lead iron oxide Pb2Fe2O5 (space group Ima2) by r²SCAN+U => magnetic moment 0.00 Bohr magnetons per atom
intermetallic Cr2Bi3 (space group P-3m1) by r²SCAN+rVV10 => magnetic moment 0.00 Bohr magnetons per atom
intermetallic Ni2Pd13 (space group P-1) by r2SCAN meta-GGA => magnetic moment 0.45 Bohr magnetons per atom
bismuth tungsten oxide Bi2WO7 (space group P2) by r²SCAN+rVV10 => magnetic moment 0.00 Bohr magnetons per atom
copper molybdenum sulfide Cu2Mo2S5 (space group P-3m1) by r²SCAN+rVV10 => magnetic moment 0.00 Bohr magnetons per atom
copper titanium sulfide CuTiS2 (space group P3m1) by r2SCAN meta-GGA => magnetic moment 0.25 Bohr magnetons per atom
intermetallic Ti5VCrBi (space group Amm2) by r2SCAN meta-GGA => magnetic moment 0.10 Bohr magnetons per atom
Ga3MoO6 (space group P-3m1) by r²SCAN+rVV10 => magnetic moment 0.00 Bohr magnetons per atom
MnCo2CuInSi (space group R3m) by r2SCAN meta-GGA (remark: the magnetic order is undecided) => magnetic moment 0.00 Bohr magnetons per atom
rubidium calcium sulfide RbCaS (space group P4/nmm) by r2SCAN meta-GGA => magnetic moment 0.00 Bohr magnetons per atom
MgAl2SiO6 (space group C2/m) by r2SCAN meta-GGA => magnetic moment 0.00 Bohr magnetons per atom
Sr2ErRuO6 double perovskite by r2SCAN meta-GGA (remark: 4f moments left out) => magnetic moment 0.00 Bohr magnetons per atom
BPTeSe3 (space group P-1) by r²SCAN+rVV10 => magnetic moment 0.00 Bohr magnetons per atom
lithium manganese phosphide LiMnP (space group R-3m) by r2SCAN meta-GGA => magnetic moment 0.00 Bohr magnetons per atom
ScPS4 (space group C2/m) by r²SCAN+rVV10 => magnetic moment 0.00 Bohr magnetons per atom
sodium iron zirconium oxide NaFe3Zr2O9 (space group P-3c1) by r2SCAN meta-GGA => magnetic moment 0.00 Bohr magnetons per atom
RbKO (space group R-3m) by r2SCAN meta-GGA => magnetic moment 0.00 Bohr magnetons per atom
HgIn2Te4 (space group R-3m) by optB86b-vdW => magnetic moment 0.00 Bohr magnetons per atom
ScW (space group R-3m) by r2SCAN meta-GGA => magnetic moment 0.00 Bohr magnetons per atom
In2Ge (space group P-3m1) by r2SCAN meta-GGA => magnetic moment 0.00 Bohr magnetons per atom
barium copper niobium oxide BaCu3NbO5 (space group P-1) by r2SCAN meta-GGA => magnetic moment 0.00 Bohr magnetons per atom
magnesium cobalt palladium arsenide Mg4Co6PdAs6 (space group Im-3m) by r²SCAN+rVV10 => magnetic moment 0.05 Bohr magnetons per atom
scandium chromium arsenide ScCr3As3 (space group C2/m) by r²SCAN+rVV10 => magnetic moment 0.00 Bohr magnetons per atom
AgGaSiO5 (space group P1) by r2SCAN meta-GGA (remark: the magnetic order is undecided) => magnetic moment 0.04 Bohr magnetons per atom
barium cobalt iron nitride Ba4CoFeN4 (space group P6_3/m) by r2SCAN meta-GGA => magnetic moment 0.02 Bohr magnetons per atom
nickel scandium oxide NiScO2 (space group C2/m) by r2SCAN meta-GGA => magnetic moment 0.00 Bohr magnetons per atom
ruthenium aluminum antimonide Ru3AlSb4 (space group Pmn2_1) by r²SCAN+rVV10 => magnetic moment 0.00 Bohr magnetons per atom
strontium hafnium sulfide SrHfS4 (space group P2_1) by r²SCAN+rVV10 => magnetic moment 0.00 Bohr magnetons per atom
AuNbSbTe4 (space group Cmcm) by r²SCAN+rVV10 => magnetic moment 0.00 Bohr magnetons per atom
cadmium gallium bismuth selenide CdGa2Bi2Se (space group P6_3mc) by r²SCAN+rVV10 => magnetic moment 0.00 Bohr magnetons per atom
indium aluminum nitride In2AlN2 (space group Cmc2_1) by r2SCAN meta-GGA => magnetic moment 0.00 Bohr magnetons per atom
yttrium iron rhodium germanide YFeRhGe2 (space group P4/nmm) by r2SCAN meta-GGA => magnetic moment 0.55 Bohr magnetons per atom